Relaxed structures from a DFT study of Al on Si's site at the Si core of the basal 90° Shockley partial in SiC (P63mc)

They can include metastable forms and reference structures, such as a clean host or a free molecule. Learned potentials proposed many of the starting structures, and made any amorphous part.

The defect in the dipole's cell (AlC448Si447, charge -1), relaxed in r2SCAN:
896
Lattice="19.5304 -20.1947 -1.4829 17.7455 20.1947 1.5496 0 0 12.3107" pbc="T T T"
C 7.013 -2.979 -0.084
Si 5.334 -2.254 -0.103
C 19.104 -17.97 -0.032
Si 20.9 -17.346 -0.034
C 20.984 -15.451 -0.01
C 15.689 -15.426 -0.011
Si 17.46 -14.804 -0.006
Si 22.775 -14.827 -0.003
C 17.499 -12.909 0.015
C 22.815 -12.921 0.023
Si 15.735 -12.278 0.016
Si 21.041 -12.286 0.022
Si 26.389 -12.313 0.046
C 10.428 -10.414 0.026
C 15.736 -10.397 0.035
C 21.052 -10.391 0.041
Si 13.962 -9.781 0.035
Si 19.272 -9.76 0.042
Si 24.62 -9.745 0.049
C 8.648 -7.951 0.007
Si 10.421 -7.358 0.039
C 31.819 -5.329 0.03
Si 6.935 -4.853 -0.032
Si 28.187 -4.567 0.038
C 33.745 -2.816 -0.004
C 28.185 -2.602 0.008
Si 31.972 -2.156 -0.017
C 26.399 -10.396 0.052
C 13.941 -7.901 0.053
C 19.251 -7.863 0.061
C 24.617 -7.829 0.064
C 29.974 -7.827 0.052
Si 15.697 -7.26 0.062
Si 21.023 -7.229 0.066
Si 26.402 -7.172 0.065
C 10.413 -5.508 0.063
C 15.645 -5.375 0.086
C 20.969 -5.338 0.086
C 26.388 -5.254 0.078
Si 12.14 -4.82 0.086
Si 17.393 -4.728 0.09
Si 22.74 -4.689 0.092
C 12.084 -2.934 0.133
C 17.277 -2.835 0.114
C 22.622 -2.797 0.119
Si 15.482 -2.219 0.124
Si 20.796 -2.186 0.116
Si 26.25 -2.061 0.121
C 20.574 -0.303 0.135
Si 18.771 0.323 0.127
Si 10.321 -2.408 0.157
C 15.254 -0.334 0.152
Si 13.428 0.278 0.198
Si 24.08 0.377 0.177
C 25.893 -0.2 0.265
C 9.898 -0.574 0.453
C 8.31 -0.558 1.101
C 4.439 -2.875 1.448
Si 7.891 -2.391 1.442
C 2.934 -0.318 1.412
C 29.668 -0.235 1.394
Si 4.76 0.293 1.365
C 4.939 2.184 1.43
Si 6.778 2.768 1.438
Si 18.242 -17.334 1.509
C 23.657 -15.471 1.532
C 18.329 -15.442 1.529
Si 14.83 -14.78 1.531
Si 20.109 -14.813 1.533
Si 7.767 -7.351 1.539
C 7.78 -5.494 1.522
C 31.015 -2.776 1.535
Si 2.715 -2.214 1.451
Si 34.672 -2.186 1.529
Si 29.228 -2.046 1.518
C 34.886 -0.293 1.496
Si 36.684 0.332 1.504
Si 31.413 0.37 1.451
C 31.584 2.268 1.507
Si 33.353 2.876 1.516
Si 28.167 3.028 1.527
C 6.82 4.677 1.494
Si 29.945 5.449 1.543
Si 10.43 10.44 1.544
C 15.801 12.308 1.531
C 21.1 12.284 1.535
Si 17.584 12.932 1.528
Si 22.872 12.887 1.536
Si 12.244 12.971 1.53
C 17.646 14.824 1.507
C 22.909 14.764 1.512
Si 14.102 15.483 1.505
Si 19.436 15.452 1.501
C 19.558 17.349 1.47
Si 17.812 17.995 1.471
C 14.857 -12.894 1.552
C 20.151 -12.913 1.556
C 25.488 -12.945 1.577
Si 13.09 -12.274 1.554
Si 18.382 -12.284 1.557
Si 23.712 -12.294 1.568
C 13.088 -10.406 1.571
C 18.389 -10.394 1.577
C 23.726 -10.389 1.584
Si 11.313 -9.808 1.568
Si 16.613 -9.766 1.578
Si 21.943 -9.753 1.584
Si 27.292 -9.744 1.594
C 11.302 -7.945 1.579
C 16.588 -7.875 1.598
C 21.929 -7.85 1.602
C 27.297 -7.818 1.601
Si 13.054 -7.299 1.594
Si 18.352 -7.243 1.603
Si 23.709 -7.206 1.606
Si 29.081 -7.168 1.59
C 13.02 -5.425 1.621
C 18.295 -5.355 1.625
C 23.668 -5.308 1.624
C 29.097 -5.239 1.579
Si 9.543 -4.918 1.603
Si 14.753 -4.753 1.629
Si 20.055 -4.713 1.629
Si 30.931 -4.665 1.565
Si 25.451 -4.638 1.625
C 10.51 2.085 1.649
C 15.937 2.202 1.649
C 21.248 2.23 1.643
C 26.426 2.4 1.638
Si 12.303 2.769 1.648
Si 17.701 2.837 1.639
Si 22.989 2.876 1.641
C 12.236 4.672 1.605
C 17.613 4.726 1.61
C 22.92 4.762 1.609
C 28.172 4.882 1.555
Si 8.626 5.288 1.561
Si 14.02 5.332 1.603
Si 19.379 5.365 1.606
Si 24.665 5.432 1.596
C 8.636 7.22 1.555
C 13.991 7.239 1.579
C 19.338 7.258 1.583
C 24.641 7.304 1.58
C 29.954 7.322 1.563
Si 12.204 7.865 1.57
Si 17.559 7.879 1.579
Si 22.869 7.894 1.58
Si 28.178 7.92 1.566
C 12.207 9.777 1.551
C 17.55 9.77 1.558
C 22.855 9.768 1.563
Si 15.776 10.407 1.552
Si 21.089 10.397 1.556
Si 26.397 10.38 1.567
C 9.558 -3.087 1.667
C 14.652 -2.86 1.661
C 19.934 -2.821 1.651
C 25.358 -2.738 1.656
Si 12.868 -2.261 1.682
Si 18.127 -2.201 1.653
Si 23.495 -2.152 1.659
C 17.918 -0.316 1.667
C 23.232 -0.275 1.703
Si 16.106 0.309 1.681
Si 21.427 0.339 1.672
C 12.577 -0.378 1.764
Si 10.706 0.185 1.892
Si 26.642 0.557 1.873
Si 7.493 0.207 2.748
Si 28.85 0.545 2.82
C 5.622 -0.36 2.875
C 19.104 -17.97 3.046
Si 20.9 -17.346 3.044
Si 6.936 -4.853 3.046
C 7.013 -2.979 2.994
Si 5.335 -2.253 2.975
C 32.257 -0.266 3.001
Si 2.074 0.321 2.96
Si 34.041 0.346 3.034
C 7.686 2.105 2.968
C 2.242 2.213 2.983
Si 4.055 2.826 2.977
Si 5.93 5.333 3.034
C 14.979 14.838 3.048
C 20.29 14.808 3.045
Si 22.071 15.422 3.042
Si 16.78 15.465 3.042
C 16.9 17.362 3.017
C 20.984 -15.451 3.068
C 15.688 -15.425 3.067
Si 17.46 -14.804 3.072
Si 22.775 -14.827 3.074
C 17.499 -12.909 3.093
C 22.815 -12.921 3.101
Si 15.735 -12.278 3.094
Si 21.041 -12.286 3.099
Si 26.389 -12.313 3.124
C 10.429 -10.414 3.105
C 15.736 -10.397 3.113
C 21.052 -10.391 3.118
C 26.399 -10.396 3.129
Si 13.962 -9.781 3.113
Si 19.272 -9.76 3.119
Si 24.62 -9.746 3.127
C 8.648 -7.95 3.084
C 13.941 -7.901 3.131
C 19.251 -7.863 3.139
C 24.616 -7.83 3.141
C 29.974 -7.826 3.131
Si 10.421 -7.357 3.117
Si 15.696 -7.26 3.139
Si 21.023 -7.229 3.143
Si 26.401 -7.173 3.142
C 10.413 -5.508 3.141
C 31.817 -5.322 3.11
Si 28.183 -4.571 3.116
C 33.743 -2.815 3.075
C 28.173 -2.608 3.087
Si 31.973 -2.15 3.061
C 34.207 2.238 3.054
C 29.006 2.399 3.052
Si 9.544 2.693 3.14
Si 30.764 2.939 3.05
C 9.528 4.627 3.119
C 14.934 4.71 3.148
C 20.274 4.738 3.149
C 25.542 4.837 3.138
C 30.811 4.817 3.078
Si 11.32 5.297 3.134
Si 16.709 5.353 3.144
Si 22.03 5.381 3.144
Si 27.298 5.471 3.097
C 11.31 7.22 3.111
C 16.67 7.252 3.121
C 21.994 7.269 3.122
C 27.292 7.333 3.106
Si 9.53 7.867 3.095
Si 14.885 7.872 3.115
Si 20.22 7.883 3.119
Si 25.518 7.914 3.115
C 9.537 9.788 3.084
C 14.883 9.771 3.094
C 20.207 9.768 3.099
C 25.51 9.776 3.107
Si 13.105 10.416 3.088
Si 18.438 10.404 3.093
Si 23.737 10.386 3.099
C 13.128 12.325 3.072
C 18.458 12.299 3.071
C 23.739 12.26 3.08
Si 14.92 12.944 3.067
Si 20.234 12.919 3.069
C 15.645 -5.375 3.164
C 20.969 -5.338 3.163
C 26.385 -5.255 3.155
Si 12.14 -4.819 3.163
Si 17.393 -4.728 3.168
Si 22.74 -4.69 3.168
C 12.084 -2.934 3.211
C 17.277 -2.835 3.191
C 22.622 -2.797 3.194
Si 10.321 -2.408 3.235
Si 15.482 -2.219 3.202
Si 20.796 -2.186 3.191
Si 26.232 -2.072 3.202
C 15.253 -0.334 3.229
C 20.577 -0.303 3.207
Si 18.771 0.323 3.202
C 13.244 2.17 3.199
C 18.603 2.215 3.181
C 23.864 2.262 3.187
Si 15.019 2.818 3.183
Si 20.357 2.851 3.176
Si 25.57 2.973 3.172
Si 13.427 0.278 3.276
Si 24.053 0.37 3.261
C 25.846 -0.218 3.362
C 9.898 -0.574 3.531
C 8.31 -0.558 4.178
C 29.618 -0.188 4.412
Si 4.761 0.293 4.443
C 4.44 -2.875 4.526
Si 7.891 -2.391 4.52
Si 2.715 -2.214 4.529
C 2.935 -0.318 4.489
Si 31.41 0.383 4.517
C 4.939 2.184 4.507
Si 6.778 2.768 4.516
C 19.558 17.349 4.548
Si 17.813 17.995 4.55
C 18.011 19.891 4.524
Si 18.242 -17.335 4.588
C 23.657 -15.471 4.609
C 18.328 -15.442 4.607
Si 14.83 -14.78 4.61
Si 20.108 -14.813 4.611
C 14.856 -12.895 4.63
C 20.151 -12.913 4.634
Si 13.089 -12.275 4.633
Si 18.382 -12.284 4.635
Si 23.712 -12.294 4.645
C 13.088 -10.406 4.648
Si 11.313 -9.807 4.646
Si 7.767 -7.351 4.617
C 7.78 -5.494 4.599
Si 30.926 -4.657 4.643
C 31.001 -2.759 4.613
Si 34.672 -2.185 4.607
Si 29.208 -2.043 4.586
C 34.888 -0.292 4.576
Si 36.686 0.332 4.583
C 31.585 2.275 4.585
Si 33.357 2.879 4.595
Si 28.166 3.02 4.608
C 6.82 4.677 4.572
C 28.175 4.871 4.625
Si 8.626 5.288 4.639
Si 29.946 5.448 4.621
C 8.636 7.22 4.633
C 29.953 7.32 4.64
Si 12.204 7.865 4.648
Si 28.178 7.921 4.645
C 12.207 9.777 4.63
C 17.55 9.771 4.635
C 22.855 9.768 4.641
Si 10.43 10.44 4.622
Si 15.776 10.407 4.63
Si 21.089 10.397 4.634
Si 26.397 10.38 4.645
C 15.801 12.308 4.609
C 21.1 12.284 4.612
Si 17.585 12.932 4.606
Si 22.872 12.887 4.613
Si 12.244 12.974 4.609
C 17.646 14.824 4.585
C 22.909 14.764 4.589
Si 14.101 15.485 4.583
Si 19.436 15.452 4.579
C 25.488 -12.945 4.655
C 18.388 -10.394 4.654
C 23.725 -10.389 4.661
Si 16.613 -9.766 4.656
Si 21.942 -9.754 4.661
Si 27.292 -9.744 4.672
C 11.302 -7.945 4.656
C 16.588 -7.876 4.675
C 21.928 -7.85 4.679
C 27.297 -7.818 4.678
Si 13.054 -7.299 4.672
Si 18.352 -7.243 4.681
Si 23.708 -7.207 4.683
Si 29.081 -7.167 4.668
C 13.02 -5.424 4.698
C 18.295 -5.355 4.702
C 23.665 -5.31 4.702
C 29.094 -5.237 4.657
Si 9.543 -4.918 4.681
Si 14.753 -4.753 4.707
Si 20.055 -4.713 4.706
Si 25.447 -4.642 4.704
C 9.558 -3.087 4.745
C 14.652 -2.859 4.739
C 19.933 -2.821 4.727
C 25.35 -2.745 4.736
Si 18.126 -2.201 4.73
Si 23.488 -2.154 4.738
C 17.917 -0.316 4.742
C 10.51 2.085 4.727
C 15.936 2.202 4.726
C 21.245 2.23 4.72
C 26.427 2.392 4.713
Si 12.304 2.769 4.725
Si 17.699 2.837 4.715
Si 22.986 2.877 4.718
C 12.236 4.672 4.682
C 17.613 4.726 4.688
C 22.918 4.763 4.687
Si 14.02 5.331 4.681
Si 19.378 5.365 4.683
Si 24.662 5.431 4.674
C 13.991 7.239 4.657
C 19.338 7.258 4.66
C 24.64 7.303 4.657
Si 17.558 7.879 4.656
Si 22.868 7.894 4.657
Si 12.868 -2.261 4.759
C 12.577 -0.378 4.842
C 23.212 -0.278 4.783
Si 16.105 0.309 4.757
Si 21.416 0.339 4.751
Si 10.706 0.185 4.97
Si 26.624 0.545 4.952
Si 7.493 0.207 5.825
Si 28.829 0.551 5.91
C 5.622 -0.36 5.953
Si 2.076 0.321 6.037
C 7.686 2.105 6.045
C 19.105 -17.97 6.123
Si 20.9 -17.346 6.122
C 20.984 -15.451 6.146
C 15.687 -15.426 6.145
Si 17.459 -14.804 6.15
Si 6.936 -4.853 6.123
C 7.013 -2.979 6.072
Si 5.335 -2.253 6.052
Si 31.966 -2.146 6.141
C 32.237 -0.262 6.071
Si 34.034 0.347 6.109
C 2.243 2.213 6.061
C 34.205 2.239 6.132
C 29.003 2.4 6.13
Si 4.056 2.826 6.055
Si 30.762 2.94 6.132
Si 5.93 5.333 6.112
C 13.128 12.327 6.15
C 18.458 12.299 6.149
Si 14.921 12.945 6.145
Si 20.234 12.919 6.147
C 14.979 14.839 6.126
C 20.291 14.807 6.123
Si 22.071 15.422 6.119
Si 16.78 15.466 6.12
C 16.9 17.362 6.095
Si 22.775 -14.827 6.152
C 17.499 -12.909 6.17
C 22.815 -12.921 6.178
Si 15.734 -12.279 6.173
Si 21.041 -12.287 6.177
Si 26.389 -12.313 6.201
C 10.429 -10.415 6.181
C 15.736 -10.398 6.191
C 21.052 -10.391 6.196
C 26.399 -10.396 6.207
Si 13.962 -9.781 6.191
Si 19.272 -9.761 6.197
Si 24.619 -9.746 6.205
C 8.648 -7.951 6.162
C 13.942 -7.901 6.209
C 19.25 -7.864 6.216
C 24.616 -7.83 6.219
C 29.974 -7.825 6.208
Si 10.421 -7.357 6.195
Si 15.697 -7.26 6.217
Si 21.023 -7.23 6.221
Si 26.4 -7.174 6.22
C 10.413 -5.508 6.218
C 15.645 -5.375 6.241
C 20.968 -5.339 6.241
C 26.384 -5.256 6.233
C 31.814 -5.316 6.186
Si 12.14 -4.819 6.241
Si 17.393 -4.727 6.246
Si 22.738 -4.691 6.246
Si 28.181 -4.569 6.194
C 33.738 -2.811 6.152
C 28.168 -2.6 6.161
Si 9.544 2.693 6.217
C 9.528 4.626 6.197
C 14.935 4.71 6.226
C 20.272 4.739 6.226
C 25.542 4.833 6.214
C 30.81 4.816 6.156
Si 11.32 5.297 6.211
Si 16.709 5.353 6.222
Si 22.028 5.382 6.221
Si 27.3 5.462 6.175
C 11.31 7.22 6.189
C 16.67 7.252 6.198
C 21.993 7.269 6.199
C 27.293 7.326 6.182
Si 9.53 7.867 6.173
Si 14.884 7.873 6.193
Si 20.219 7.883 6.196
Si 25.519 7.912 6.192
C 9.537 9.789 6.161
C 14.882 9.771 6.172
C 20.207 9.768 6.176
C 25.511 9.775 6.185
Si 13.105 10.417 6.166
Si 18.438 10.404 6.17
Si 23.738 10.386 6.177
C 23.739 12.26 6.158
C 12.085 -2.934 6.288
C 17.278 -2.835 6.269
C 22.617 -2.799 6.271
Si 10.321 -2.408 6.312
Si 15.483 -2.219 6.28
Si 20.792 -2.186 6.269
Si 26.221 -2.072 6.28
C 15.255 -0.334 6.307
C 20.564 -0.303 6.283
Si 18.765 0.323 6.279
Si 24.035 0.369 6.338
C 13.244 2.17 6.277
C 18.6 2.215 6.258
C 23.86 2.262 6.263
Si 15.019 2.818 6.261
Si 20.353 2.852 6.253
Si 25.568 2.968 6.251
C 25.822 -0.221 6.434
Si 13.428 0.278 6.353
C 9.898 -0.574 6.608
C 8.311 -0.558 7.256
C 29.601 -0.183 7.482
Si 4.76 0.293 7.521
C 4.439 -2.875 7.603
Si 7.891 -2.391 7.597
Si 2.715 -2.214 7.607
C 2.935 -0.318 7.568
C 34.892 -0.292 7.646
Si 31.399 0.384 7.598
C 4.939 2.184 7.585
Si 6.778 2.768 7.594
C 6.82 4.677 7.65
C 19.559 17.349 7.625
Si 17.814 17.995 7.627
C 18.015 19.891 7.601
Si 18.242 -17.334 7.665
C 23.657 -15.471 7.687
C 18.328 -15.442 7.685
Si 14.827 -14.783 7.689
Si 20.108 -14.813 7.688
C 14.856 -12.896 7.708
C 20.151 -12.913 7.711
C 25.488 -12.945 7.733
Si 13.089 -12.276 7.711
Si 18.382 -12.284 7.713
Si 23.712 -12.294 7.723
C 13.088 -10.407 7.725
C 18.388 -10.394 7.732
C 23.725 -10.389 7.739
Si 11.313 -9.808 7.723
Si 16.613 -9.766 7.733
Si 21.942 -9.754 7.739
Si 27.291 -9.744 7.75
C 11.302 -7.945 7.734
Si 7.767 -7.351 7.694
Si 13.054 -7.299 7.749
Si 29.08 -7.166 7.746
C 7.78 -5.494 7.677
C 29.093 -5.235 7.734
Si 30.924 -4.655 7.723
C 30.998 -2.756 7.692
Si 34.672 -2.185 7.684
Si 29.203 -2.036 7.666
Si 36.687 0.332 7.657
C 31.582 2.274 7.664
Si 33.354 2.878 7.674
Si 28.163 3.01 7.697
C 28.175 4.865 7.703
Si 8.626 5.288 7.717
Si 24.661 5.433 7.749
Si 29.944 5.444 7.702
C 8.636 7.22 7.711
C 13.991 7.239 7.734
C 19.338 7.258 7.739
C 24.639 7.305 7.733
C 29.952 7.318 7.718
Si 12.204 7.865 7.726
Si 17.558 7.879 7.734
Si 22.868 7.895 7.734
Si 28.178 7.919 7.722
C 12.206 9.777 7.707
C 17.55 9.77 7.713
C 22.855 9.768 7.718
Si 10.43 10.441 7.7
Si 15.776 10.407 7.707
Si 21.089 10.397 7.712
Si 26.397 10.379 7.723
C 15.801 12.308 7.687
C 21.1 12.284 7.69
Si 17.585 12.932 7.684
Si 22.872 12.887 7.691
Si 12.243 12.977 7.685
C 17.647 14.824 7.662
C 22.909 14.764 7.667
Si 14.1 15.487 7.661
Si 19.436 15.452 7.657
C 16.588 -7.875 7.753
C 21.928 -7.851 7.757
C 27.296 -7.818 7.756
Si 18.352 -7.243 7.758
Si 23.707 -7.208 7.761
C 13.02 -5.424 7.776
C 18.295 -5.355 7.78
C 23.664 -5.311 7.78
Si 9.543 -4.918 7.758
Si 14.753 -4.753 7.785
Si 20.055 -4.712 7.785
Si 25.445 -4.643 7.782
C 9.558 -3.087 7.823
C 14.652 -2.859 7.816
C 19.934 -2.82 7.807
C 25.344 -2.749 7.812
Si 12.869 -2.261 7.837
Si 18.127 -2.201 7.809
Si 23.482 -2.153 7.815
C 17.918 -0.316 7.823
Si 16.106 0.309 7.837
Si 21.405 0.338 7.825
C 10.51 2.085 7.804
C 15.936 2.202 7.805
C 21.24 2.231 7.795
C 26.424 2.385 7.789
Si 12.304 2.769 7.803
Si 17.7 2.837 7.794
Si 22.98 2.878 7.794
C 12.236 4.672 7.76
C 17.613 4.726 7.766
C 22.916 4.764 7.762
Si 14.02 5.331 7.759
Si 19.379 5.365 7.762
C 12.578 -0.378 7.919
C 23.188 -0.279 7.853
Si 10.706 0.185 8.048
Si 26.606 0.531 8.02
Si 7.493 0.207 8.903
C 5.622 -0.36 9.031
Si 28.809 0.524 9.033
C 7.013 -2.979 9.149
Si 5.335 -2.253 9.13
C 32.262 -0.263 9.134
Si 2.074 0.321 9.115
C 7.686 2.105 9.123
C 2.242 2.213 9.138
Si 4.055 2.826 9.132
C 19.104 -17.97 9.201
Si 20.9 -17.346 9.199
C 20.984 -15.451 9.223
C 15.688 -15.427 9.223
Si 17.459 -14.805 9.227
Si 22.775 -14.827 9.23
C 17.499 -12.909 9.248
Si 15.735 -12.279 9.25
C 8.648 -7.951 9.239
Si 6.936 -4.853 9.201
C 33.742 -2.814 9.227
C 28.162 -2.605 9.236
Si 31.969 -2.145 9.22
Si 34.043 0.348 9.179
C 34.206 2.239 9.209
C 28.997 2.385 9.217
Si 30.755 2.931 9.215
C 30.808 4.812 9.235
Si 5.93 5.333 9.19
C 9.537 9.789 9.239
C 14.882 9.771 9.249
Si 13.105 10.417 9.243
Si 18.438 10.403 9.248
C 13.128 12.326 9.225
C 18.458 12.299 9.226
C 23.739 12.26 9.235
Si 14.921 12.945 9.222
Si 20.234 12.918 9.224
C 14.979 14.84 9.202
C 20.291 14.807 9.201
Si 22.071 15.422 9.197
Si 16.78 15.466 9.197
C 16.9 17.362 9.171
C 22.815 -12.921 9.256
Si 21.041 -12.287 9.255
Si 26.389 -12.313 9.279
C 10.428 -10.415 9.259
C 15.736 -10.397 9.268
C 21.052 -10.391 9.274
C 26.399 -10.396 9.285
Si 13.962 -9.781 9.268
Si 19.272 -9.76 9.275
Si 24.619 -9.746 9.282
C 13.941 -7.901 9.286
C 19.251 -7.863 9.294
C 24.616 -7.83 9.297
C 29.974 -7.826 9.285
Si 10.421 -7.358 9.272
Si 15.697 -7.26 9.295
Si 21.023 -7.229 9.299
Si 26.4 -7.174 9.299
C 10.413 -5.508 9.296
C 15.645 -5.375 9.319
C 20.969 -5.338 9.319
C 26.383 -5.256 9.311
C 31.816 -5.322 9.26
Si 12.14 -4.82 9.319
Si 17.393 -4.727 9.324
Si 22.74 -4.689 9.326
Si 28.179 -4.568 9.271
C 17.277 -2.835 9.347
Si 20.795 -2.185 9.349
C 18.602 2.215 9.337
C 23.853 2.262 9.334
Si 9.544 2.693 9.295
Si 15.019 2.818 9.339
Si 20.355 2.851 9.332
Si 25.559 2.976 9.323
C 9.528 4.626 9.274
C 14.935 4.71 9.304
C 20.273 4.738 9.305
C 25.538 4.84 9.285
Si 11.32 5.297 9.289
Si 16.709 5.353 9.3
Si 22.03 5.381 9.299
Si 27.298 5.465 9.252
C 11.31 7.22 9.266
C 16.671 7.252 9.276
C 21.994 7.269 9.277
C 27.292 7.329 9.257
Si 9.53 7.867 9.25
Si 14.885 7.873 9.27
Si 20.22 7.883 9.274
Si 25.519 7.912 9.269
C 20.207 9.768 9.254
C 25.51 9.775 9.262
Si 23.738 10.386 9.255
C 12.085 -2.934 9.366
C 22.621 -2.797 9.354
Si 10.321 -2.408 9.39
Si 15.482 -2.219 9.357
Si 26.216 -2.068 9.352
C 15.254 -0.334 9.385
C 20.572 -0.302 9.369
Si 13.428 0.278 9.431
Si 18.769 0.323 9.361
Si 24.016 0.368 9.4
C 13.245 2.17 9.355
C 25.767 -0.23 9.474
C 9.898 -0.574 9.686
C 8.31 -0.558 10.334
C 29.695 -0.266 10.479
C 2.934 -0.318 10.645
Si 4.76 0.293 10.598
Si 18.241 -17.335 10.742
C 4.439 -2.875 10.681
Si 7.891 -2.391 10.675
Si 2.715 -2.214 10.684
Si 29.229 -2.046 10.725
C 34.885 -0.293 10.727
Si 36.684 0.332 10.736
Si 31.415 0.365 10.663
C 4.939 2.184 10.663
C 31.582 2.266 10.742
Si 6.778 2.768 10.671
C 6.82 4.677 10.727
C 17.646 14.824 10.739
C 22.909 14.764 10.745
Si 14.1 15.486 10.737
Si 19.436 15.452 10.734
C 19.558 17.349 10.703
Si 17.813 17.995 10.704
C 18.011 19.891 10.679
C 23.657 -15.471 10.765
C 18.328 -15.442 10.762
Si 14.829 -14.78 10.765
Si 20.108 -14.813 10.766
C 14.858 -12.894 10.786
C 20.151 -12.913 10.789
C 25.488 -12.945 10.81
Si 13.09 -12.275 10.787
Si 18.382 -12.284 10.79
Si 23.712 -12.294 10.801
C 13.088 -10.406 10.803
C 18.388 -10.394 10.81
C 23.725 -10.389 10.817
Si 11.313 -9.808 10.801
Si 16.613 -9.766 10.811
Si 21.942 -9.753 10.817
Si 27.292 -9.744 10.827
C 11.302 -7.945 10.811
C 16.588 -7.875 10.831
C 21.929 -7.85 10.835
C 27.297 -7.818 10.834
Si 7.767 -7.351 10.772
Si 13.054 -7.299 10.827
Si 18.352 -7.243 10.836
Si 23.708 -7.206 10.839
Si 29.081 -7.167 10.823
C 7.78 -5.494 10.755
C 29.096 -5.237 10.81
Si 9.543 -4.918 10.836
Si 30.932 -4.666 10.8
C 31.016 -2.78 10.77
Si 34.671 -2.186 10.761
Si 33.35 2.875 10.751
Si 28.153 3.009 10.78
C 12.236 4.672 10.838
C 17.613 4.726 10.844
C 22.919 4.762 10.842
C 28.171 4.873 10.776
Si 8.626 5.288 10.794
Si 14.02 5.331 10.837
Si 19.379 5.365 10.84
Si 24.665 5.43 10.829
Si 29.942 5.445 10.78
C 8.636 7.22 10.788
C 13.991 7.239 10.812
C 19.338 7.258 10.816
C 24.641 7.303 10.812
C 29.953 7.32 10.796
Si 12.204 7.865 10.803
Si 17.559 7.879 10.812
Si 22.869 7.894 10.813
Si 28.178 7.919 10.799
C 12.207 9.777 10.784
C 17.55 9.77 10.791
C 22.856 9.767 10.796
Si 10.43 10.44 10.777
Si 15.776 10.407 10.785
Si 21.089 10.397 10.79
Si 26.397 10.379 10.8
C 15.801 12.308 10.764
C 21.1 12.284 10.768
Si 17.585 12.932 10.761
Si 22.872 12.887 10.769
Si 12.243 12.975 10.761
C 13.02 -5.425 10.854
C 18.295 -5.355 10.858
C 23.667 -5.308 10.858
Si 14.753 -4.753 10.863
Si 20.055 -4.712 10.863
Si 25.45 -4.638 10.862
C 9.558 -3.087 10.9
C 14.652 -2.86 10.894
C 19.934 -2.82 10.885
C 25.355 -2.74 10.897
Si 12.868 -2.261 10.915
Si 18.127 -2.201 10.887
Si 23.492 -2.15 10.897
C 17.918 -0.316 10.901
C 23.218 -0.275 10.947
Si 16.106 0.309 10.915
Si 21.421 0.339 10.913
C 10.51 2.085 10.882
C 15.937 2.202 10.883
C 21.246 2.231 10.876
C 26.403 2.41 10.855
Si 12.304 2.769 10.881
Si 17.701 2.837 10.872
Si 22.987 2.876 10.873
C 12.577 -0.378 10.997
Si 26.621 0.544 10.983
Si 10.706 0.185 11.125
Si 7.493 0.207 11.981
Al 28.864 0.5 12.046
C 5.622 -0.36 12.108
C 32.246 -0.27 12.226
Si 2.074 0.321 12.193
C 7.686 2.105 12.201
C 2.242 2.213 12.216
Si 4.055 2.826 12.21
C 16.9 17.362 12.249
Si 34.034 0.345 12.263
C 34.205 2.237 12.287
C 28.988 2.441 12.298
Si 30.743 2.934 12.288
C 30.814 4.818 12.312
Si 5.93 5.333 12.267
Si 27.301 5.466 12.328
C 11.31 7.22 12.344
C 27.293 7.33 12.337
Si 9.53 7.867 12.328
Si 14.885 7.872 12.348
Si 25.52 7.912 12.347
C 9.537 9.788 12.316
C 14.883 9.771 12.327
C 20.207 9.768 12.332
C 25.51 9.775 12.34
Si 13.105 10.416 12.32
Si 18.438 10.403 12.326
Si 23.738 10.386 12.332
C 13.128 12.325 12.303
C 18.458 12.299 12.304
C 23.739 12.26 12.313
Si 14.92 12.944 12.299
Si 20.234 12.918 12.302
C 14.979 14.838 12.279
C 20.291 14.807 12.278
Si 22.071 15.422 12.275
Si 16.779 15.465 12.274
C 13.244 2.17 12.432
C 18.604 2.215 12.415
C 23.864 2.263 12.419
Si 9.544 2.693 12.373
Si 15.019 2.818 12.416
Si 20.357 2.851 12.41
Si 25.569 2.97 12.398
C 9.528 4.627 12.352
C 14.935 4.71 12.382
C 20.274 4.738 12.383
C 25.543 4.837 12.371
Si 11.32 5.297 12.366
Si 16.709 5.353 12.377
Si 22.031 5.381 12.377
C 16.671 7.251 12.354
C 21.995 7.268 12.355
Si 20.22 7.883 12.352
C 18.011 19.891 13.757
